Compound; Symmetry; Case; Functional; Cell volume per atom [Å^3/atom]
intermetallic Fe6CoPd5; P4/mmm; -; EAM (force field); 13.1
ordered GaTe0.5Se0.5; R3m; under 1 GPa; MACE-MPA-0+D3(BJ) (machine-learned potential); 26.2